Computed values

PET-OMAD-S (machine-learned potential) run on HfSiO₄ (hafnium(IV) silicate) (space group I4₁md) (remark: doubtful: the cell and its end members may not have kept one structure) finished: energy of mixing from SiO2 and HfO2 in the P42/mnm structure = 154.7 meV/atom